DFT results

[r²SCAN+U] LaBiO3 in #12: elastic shear modulus = 31 GPa, tensile modulus = 79 GPa
[HSE06] Sr2IrTaO6 in #194: calculated band-gap energy = 3.00 eV
[r²SCAN] MnFe5Al2 in #115: maximum local magnetic moment = 2.97 μ_B, volume magnetization μ0M = 1.75 T, modulus of the electron spin polarization P(EF) = 42 %, min(E_non-FM) − EFM = 93 meV per magnetic atom
[r²SCAN+rVV10] GeNbSe in #12, (20-1) surface plane: specific surface energy = 0.74 J m-2
[r²SCAN+rVV10] KSc4Zr4Nb2C9F2 in R3m: formation energy per atom = -1.26 eV/atom
[r²SCAN+rVV10] digallium tritelluride (Ga2Te3) in #20, (111) surface plane: specific surface energy = 0.42 J m-2
[r²SCAN+rVV10] Hg2Zn2Se3S in #7: magnetic moment = 0.00 μB/atom
[r²SCAN] Mg3Pt7Au4 in Cmmm: elastic shear modulus = 56 GPa, tensile modulus = 151 GPa
[r²SCAN] NiAgAl in #99: elastic shear modulus = 55 GPa, tensile modulus = 145 GPa
[r²SCAN] LiAl5Sb4Te2 in #5, (50-2) surface plane: specific surface energy = 0.52 J m-2
[r²SCAN] La2Ni2Al in #71: atomic volume = 20.9 Å^3/atom
[r²SCAN] Ni2PtGa3 in #65, He_i defect (remark: in a cell of 18 atoms): He–host binding energy for a single guest atom = -0.85 eV, volume change on inserting one He atom = 1.8 Å^3